{"formula": "α-quartz silica", "sg": "P3₂21", "case": "oxygen–oxygen complex (Oᵢ–Oᵢ), charge -1, spin 1/2, about C1 symmetry, nucleus: Si with 4 O at 1.61 to 1.62 Å, 2.92 Å from the atom with the most spin", "xc": "hybrid DFT (HSE06)", "spin density integrated over the atom's Voronoi cell [electrons]": 0.000}
{"formula": "4H-silicon carbide", "case": "vacancy–vacancy complex (VC–VSi), 4H polytype, charge -3, spin 1/2, on the hexagonal site of C and the quasi-cubic site of Si, about Cs symmetry, nucleus: Si with 4 C at 1.88 Å, 3.06 Å from the atom with the most spin, mean of 2 alike", "xc": "hybrid DFT (HSE06)", "spin density integrated over the atom's Voronoi cell [electrons]": 0.019, "local s-channel spin population (PAW-sphere projection) [electrons]": 0.003, "p contribution to the site's PAW-sphere spin magnetisation [electrons]": 0.005, "d-orbital spin population in the atom's PAW sphere [electrons]": 0.004}
{"formula": "monoclinic hafnium oxide", "case": "vacancy on the hafnium sublattice (VHf), charge +1, spin 1/2, about C1 symmetry, nucleus: Hf with 7 O at 2.04 to 2.22 Å, 2.22 Å from the atom with the most spin", "xc": "hybrid DFT (HSE06)", "remark": "a lower, rearranged state exists; the state is in doubt", "spin density integrated over the atom's Voronoi cell [electrons]": -0.006, "p contribution to the site's PAW-sphere spin magnetisation [electrons]": -0.001, "d-orbital spin population in the atom's PAW sphere [electrons]": -0.006}
{"formula": "diamond cubic silicon", "sg": "Fd3̄m", "case": "indium–tin complex (InSi–SnSi), charge 0, spin 1/2, about C3v symmetry, nucleus: Sn with 3 Si at 2.52 Å and 1 In at 2.80 Å, part of the defect and with the most spin", "xc": "hybrid DFT (HSE06)", "spin density integrated over the atom's Voronoi cell [electrons]": 0.263, "local s-channel spin population (PAW-sphere projection) [electrons]": 0.009, "p contribution to the site's PAW-sphere spin magnetisation [electrons]": 0.164, "d-orbital spin population in the atom's PAW sphere [electrons]": 0.004}
{"formula": "β-silicon nitride", "case": "silicon–vacancy complex (SiN–VN), charge +1, spin 1/2, on the N site with 3 Si at a mean 1.73 Å and the N site with 3 Si at a mean 1.74 Å, about C1 symmetry, nucleus: Si with 4 N at 1.72 to 1.73 Å, 2.9 Å from the atom with the most spin", "xc": "hybrid DFT (HSE06)", "spin density integrated over the atom's Voronoi cell [electrons]": 0.011, "local s-channel spin population (PAW-sphere projection) [electrons]": 0.003, "p contribution to the site's PAW-sphere spin magnetisation [electrons]": 0.005, "d-orbital spin population in the atom's PAW sphere [electrons]": 0.002}